First-principles data

B44C3 [No. 1]
functional: r²SCAN
volume: 7.2 Å³/atom

Nb4SiC2 [Cmcm]
functional: r²SCAN
volume: 13.6 Å³/atom

Au5Ge3F [No. 1]
functional: r²SCAN
volume: 19.4 Å³/atom

Ta3BC2 [No. 63]
functional: r²SCAN
volume: 11.2 Å³/atom

Ag2CdO4 [No. 88]
functional: r²SCAN
volume: 12.4 Å³/atom

K4LiSn2N3 [No. 19]
functional: r²SCAN
volume: 27.5 Å³/atom

Be3In2O4 [C2221]
functional: r²SCAN
volume: 11.2 Å³/atom

U4Co4GaAl [No. 83]
functional: GGA-PBEsol
volume: 16.3 Å³/atom

NaSbTe2 [No. 166]
functional: r2SCAN+rVV10
volume: 31.0 Å³/atom

Nb2Cu2B [No. 166]
functional: r²SCAN
volume: 14.2 Å³/atom

double perovskite Ba2MnWO6 [Fm-3m]
functional: r2SCAN+U
volume: 13.9 Å³/atom

MnScO3 [No. 9]
functional: r²SCAN
volume: 10.9 Å³/atom

Cd8Os3Nb5O28 [No. 166]
functional: r²SCAN
volume: 12.5 Å³/atom

Nb2FeC [No. 194]
functional: r²SCAN
volume: 13.9 Å³/atom

FeGa6CrO12 [C2/c]
functional: r2SCAN+U
volume: 10.4 Å³/atom

LiAg2VO4 [No. 33]
functional: r²SCAN
volume: 13.1 Å³/atom

FeBe3 [No. 59]
functional: r²SCAN
volume: 8.3 Å³/atom

Ag2MnV3S8 [No. 160]
functional: r2SCAN+rVV10
volume: 18.4 Å³/atom

CaMnTiN3 [No. 12]
functional: r2SCAN+U
volume: 11.8 Å³/atom

WBi3 [P3m1]
functional: r2SCAN+rVV10
volume: 30.6 Å³/atom

ZnAl2SiO6 [No. 63]
functional: r²SCAN
volume: 9.4 Å³/atom

CrVO3 [R3c]
functional: r2SCAN+U
volume: 9.9 Å³/atom

BaSrIn2Se5 [No. 61]
functional: r²SCAN
volume: 30.6 Å³/atom

Cu6In [No. 225]
functional: r²SCAN
volume: 14.2 Å³/atom

ZrSi6 [No. 63]
functional: r²SCAN
volume: 19.1 Å³/atom

InCr2BS6 [No. 62]
functional: r2SCAN+rVV10
volume: 17.8 Å³/atom

LaMgAlTe4 [No. 82]
functional: r2SCAN+rVV10
volume: 32.1 Å³/atom

Lu2Zn2O5 [No. 84]
functional: r²SCAN
volume: 13.0 Å³/atom

Mn2GeSe5 [No. 20]
functional: r2SCAN+rVV10
volume: 24.1 Å³/atom

Ba3Ru2P4 [No. 4]
functional: r²SCAN
volume: 26.2 Å³/atom

GeN [P63/mmc]
functional: r²SCAN
volume: 13.6 Å³/atom

Ga2SiN3 [No. 8]
functional: r²SCAN
volume: 10.9 Å³/atom